Calculated properties

When tetragonal ZrOS (-2% uniaxial strain parallel to [110]) is calculated with DFT-PBEsol, the mean transverse strain is 0.524 %.
We ran DFT-PBEsol on half-Heusler ZrPdSn and found that its shear modulus (Hill average) is 61.74 GPa, its Young's modulus (Hill average) is 160.3 GPa, its elastic constant C11 is 202.7 GPa, its elastic constant C12 is 97.29 GPa and its elastic constant C44 is 68.61 GPa.
Measurements on unstrained Sb2S3 (Pnma) find a band gap of 1.62 eV. When Sb2S3 (space group Pnma) (+0.75% uniaxial strain along [010]) is calculated with optB86b-vdW, the calculated band gap is 1.2 eV.
We ran MACE-MPA-0 (machine-learned potential) on monoclinic Sc2O3 and found that its energy relative to the R-3c structure is 35.15 meV/atom.
When Ga4HfGeSi2O14 (space group Cm) is calculated with DFT-PBEsol, the formation energy is -2.3 eV/atom.
We ran Tersoff (force field) on SiGe (space group R-3m) and found that its shear modulus (Hill average) is 55.90 GPa, its Young's modulus (Hill average) is 137.9 GPa, its elastic constant C11 is 168.7 GPa, its elastic constant C12 is 50.71 GPa, its elastic constant C13 is 40.77 GPa and its elastic constant C33 is 174.7 GPa.
When Ti2CoNiGe2 (space group #31) (biaxial ε∥ = -1.2%, (001) plane) is calculated with PET-OMat-S (machine-learned potential), the energy relative to the unstrained cell is 2.759 meV/atom and the mean in-plane stress, positive in tension is -2.711 GPa.
When WC (space group R3m) is calculated with optB88-vdW, the density of states within about 0.2 eV of the Fermi level is 0.439 states/eV per atom and the mean Fermi velocity is 4.330 10⁵ m/s.